DFT results

[r²SCAN] corundum-type In2O3(0001) (remark: on (0001), with the saddle 0.78 eV below the gas): barrier to splitting gaseous H2O in the try's functional = 0.00 eV